Computed values

Si(100)-(2×1), with one Cl on each dimer atom versus amorphous SiO2 with 4.1 OH per nm², initial uptake of HfCl4 after the inhibitor (dimethylamino)trimethylsilane (100 Pa; a full layer wherever it stays), precursor at 10 Pa
functional: transition-state theory on rev-vdW-DF2//r2SCAN+rVV10 (no better than guessing on published processes)
remark: this method missed its lab check on sticking probabilities; first steps on ideal surfaces, not a film's selectivity; one patch of a glass that a learned potential made; the limits are for a further step that takes 1 s or no time; the slab has a lower form; this approach missed its lab check on selectivity; uptake on Cl-terminated Si is rough; uptake on SiO2 may be too high
lower bound of the common logarithm of the Cl-terminated Si to SiO2 uptake-rate ratio at T = 150 °C: -22.6
lower bound of the common logarithm of the Cl-terminated Si to SiO2 uptake-rate ratio at T = 250 °C: -20.4
upper bound of log₁₀ of the uptake rate on chlorine-terminated silicon relative to SiO2 at 150 °C: -12.9
upper bound of log₁₀ of the uptake rate on chlorine-terminated silicon relative to SiO2 at 250 °C: -10.4